Calculated properties

We ran ωB97X-D3(BJ) on gaseous MoCl3(NEtMe)⁺ (doublet, cation of: trichloro(ethylmethylamido)molybdenum) and found that its length of the shortest bond between central Mo and ligand Cl is 2.178 Å, its center-to-ligand d_max(Mo–Cl) is 2.196 Å, its Mo–N separation is 1.818 Å, its smallest Cl–Mo–Cl bond angle is 109 deg, its widest Cl–Mo–Cl angle is 117 deg and its smallest ∠(Cl–Mo–N) is 104 deg.
When gaseous MoCl3(OEt) (name: trichloro(ethoxo)molybdenum) is calculated with ωB97X-D3(BJ), the length of the shortest bond between central Mo and ligand Cl is 2.242 Å, the center-to-ligand d_max(Mo–Cl) is 2.253 Å, the Mo–O separation is 1.830 Å, the smallest Cl–Mo–Cl bond angle is 104 deg, the widest Cl–Mo–Cl angle is 110 deg and the smallest ∠(Cl–Mo–O) is 107 deg.
We ran ωB97X-D3(BJ) on gaseous MoCl6⁺ (doublet, rearranged, cation of: molybdenum hexachloride) and found that its shortest molybdenum–chlorine distance is 2.168 Å.
When gaseous MoCl4(OEt)⁺ (singlet, cation of: tetrachloro(ethoxo)molybdenum) is calculated with ωB97X-D3(BJ) (remark: the ion is at best metastable), the length of the shortest bond between central Mo and ligand Cl is 2.170 Å, the center-to-ligand d_max(Mo–Cl) is 2.234 Å, the Mo–O separation is 1.765 Å, the smallest Cl–Mo–Cl bond angle is 85 deg, the widest Cl–Mo–Cl angle is 124 deg and the smallest ∠(Cl–Mo–O) is 84 deg.
When gaseous MoCl5(PMe3) is calculated with PBE0-D3(BJ), the shortest center-to-ligand Mo-Cl distance is 2.246 Å, the d_max(Mo-Cl), center to ligand is 2.334 Å, the R(Mo-P), central atom-ligand is 2.605 Å, the IAO partial charge of the central Mo atom is 1.15 e and the QTAIM charge on the central Mo is 2.05 e.
We ran PBE0-D3(BJ) on gaseous MoCl5(hmds) (hmds: bis(trimethylsilyl)amido) and found that its shortest center-to-ligand Mo-Cl distance is 2.306 Å, its d_max(Mo-Cl), center to ligand is 2.372 Å, its R(Mo-N), central atom-ligand is 1.861 Å, its IAO partial charge of the central Mo atom is 1.33 e and its QTAIM charge on the central Mo is 2.31 e.
We ran PBE0-D3(BJ) on gaseous MoCl5(CO) and found that its shortest center-to-ligand Mo-Cl distance is 2.203 Å, its d_max(Mo-Cl), center to ligand is 2.300 Å, its R(Mo-C), central atom-ligand is 2.254 Å, its IAO partial charge of the central Mo atom is 1.17 e and its QTAIM charge on the central Mo is 2.12 e.
We ran ωB97X-D3(BJ) on gaseous MoCl4(OiPr) (name: tetrachloro(isopropoxo)molybdenum) and found that its length of the shortest bond between central Mo and ligand Cl is 2.250 Å, its center-to-ligand d_max(Mo–Cl) is 2.314 Å, its Mo–O separation is 1.754 Å, its smallest Cl–Mo–Cl bond angle is 87 deg, its widest Cl–Mo–Cl angle is 170 deg and its smallest ∠(Cl–Mo–O) is 92 deg.
We ran ωB97X-D3(BJ) on gaseous MoCl5(NH2) (name: amidopentachloromolybdenum) and found that its length of the shortest bond between central Mo and ligand Cl is 2.285 Å, its center-to-ligand d_max(Mo–Cl) is 2.305 Å, its Mo–N separation is 1.906 Å, its smallest Cl–Mo–Cl bond angle is 85 deg, its widest Cl–Mo–Cl angle is 162 deg and its smallest ∠(Cl–Mo–N) is 77 deg.
When gaseous MoCl5(NHtBu) (name: (tert-butylamido)pentachloromolybdenum) is calculated with ωB97X-D3(BJ) (remark: the neutral has a lower form), the length of the shortest bond between central Mo and ligand Cl is 2.270 Å, the center-to-ligand d_max(Mo–Cl) is 2.358 Å, the Mo–N separation is 1.886 Å, the smallest Cl–Mo–Cl bond angle is 81 deg, the widest Cl–Mo–Cl angle is 173 deg and the smallest ∠(Cl–Mo–N) is 77 deg.
We ran ωB97X-D3(BJ) on gaseous MoCl4(NMe2)⁺ (singlet, cation of: tetrachloro(dimethylamido)molybdenum) and found that its length of the shortest bond between central Mo and ligand Cl is 2.198 Å, its center-to-ligand d_max(Mo–Cl) is 2.267 Å, its Mo–N separation is 1.812 Å, its smallest Cl–Mo–Cl bond angle is 88 deg, its widest Cl–Mo–Cl angle is 175 deg and its smallest ∠(Cl–Mo–N) is 93 deg.
When gaseous MoCl5(SMe)⁻ (doublet, anion of: pentachloro(methanethiolato)molybdenum) is calculated with ωB97X-D3(BJ), the length of the shortest bond between central Mo and ligand Cl is 2.320 Å, the center-to-ligand d_max(Mo–Cl) is 2.369 Å, the Mo–S separation is 2.289 Å, the smallest Cl–Mo–Cl bond angle is 85 deg, the widest Cl–Mo–Cl angle is 175 deg and the smallest ∠(Cl–Mo–S) is 84 deg.
When gaseous MoCl2(CO)3 (name: tricarbonyldichloromolybdenum) is calculated with ωB97X-D3(BJ) (remark: a ground state's spin is unsure), the length of the shortest bond between central Mo and ligand Cl is 2.288 Å, the center-to-ligand d_max(Mo–Cl) is 2.329 Å, the length of the shortest bond between central Mo and ligand C is 1.983 Å, the center-to-ligand d_max(Mo–C) is 2.015 Å, the smallest C–Mo–C bond angle is 77 deg and the widest C–Mo–C angle is 101 deg.
We ran ωB97X-D3(BJ) on gaseous MoCl3Br2⁺ (singlet, cation of: dibromotrichloromolybdenum) (remark: a ground state's spin is unsure) and found that its length of the shortest bond between central Mo and ligand Cl is 2.203 Å, its center-to-ligand d_max(Mo–Cl) is 2.216 Å, its length of the shortest bond between central Mo and ligand Br is 2.276 Å, its center-to-ligand d_max(Mo–Br) is 2.351 Å, its bond angle ∠(Br–Mo–Br) is 111 deg and its smallest ∠(Br–Mo–Cl) is 86 deg.
When gaseous MoCl5(SH)⁺ (doublet, rearranged, cation of: pentachloro(sulfanyl)molybdenum) is calculated with ωB97X-D3(BJ), the shortest molybdenum–chlorine distance is 2.177 Å and the Mo–S separation is 2.617 Å.
When gaseous MoCl5(SMe2)⁻ (triplet, anion of: pentachloro(dimethyl sulfide)molybdenum) is calculated with ωB97X-D3(BJ), the length of the shortest bond between central Mo and ligand Cl is 2.286 Å, the center-to-ligand d_max(Mo–Cl) is 2.398 Å, the Mo–S separation is 2.601 Å, the smallest Cl–Mo–Cl bond angle is 87 deg, the widest Cl–Mo–Cl angle is 174 deg and the smallest ∠(Cl–Mo–S) is 80 deg.
When gaseous MoCl5 is calculated with PBE0-D3(BJ), the shortest center-to-ligand Mo-Cl distance is 2.205 Å, the d_max(Mo-Cl), center to ligand is 2.291 Å, the IAO partial charge of the central Mo atom is 1.20 e and the QTAIM charge on the central Mo is 2.09 e.
When gaseous MoCl4(NEt2)⁺ (singlet, cation of: tetrachloro(diethylamido)molybdenum) is calculated with ωB97X-D3(BJ) (remark: the ion is at best metastable), the length of the shortest bond between central Mo and ligand Cl is 2.201 Å, the center-to-ligand d_max(Mo–Cl) is 2.274 Å, the Mo–N separation is 1.801 Å, the smallest Cl–Mo–Cl bond angle is 88 deg, the widest Cl–Mo–Cl angle is 175 deg and the smallest ∠(Cl–Mo–N) is 93 deg.
When gaseous MoCl5(OMe2) is calculated with PBE0-D3(BJ), the shortest center-to-ligand Mo-Cl distance is 2.231 Å, the d_max(Mo-Cl), center to ligand is 2.310 Å, the R(Mo-O), central atom-ligand is 2.273 Å, the IAO partial charge of the central Mo atom is 1.26 e and the QTAIM charge on the central Mo is 2.20 e.
When gaseous MoCl4(OEt) (name: tetrachloro(ethoxo)molybdenum) is calculated with ωB97X-D3(BJ), the length of the shortest bond between central Mo and ligand Cl is 2.244 Å, the center-to-ligand d_max(Mo–Cl) is 2.316 Å, the Mo–O separation is 1.762 Å, the smallest Cl–Mo–Cl bond angle is 87 deg, the widest Cl–Mo–Cl angle is 172 deg and the smallest ∠(Cl–Mo–O) is 91 deg.
When gaseous MoCl5(NMe2) is calculated with PBE0-D3(BJ), the shortest center-to-ligand Mo-Cl distance is 2.299 Å, the d_max(Mo-Cl), center to ligand is 2.311 Å, the R(Mo-N), central atom-ligand is 1.948 Å, the IAO partial charge of the central Mo atom is 1.30 e and the QTAIM charge on the central Mo is 2.31 e.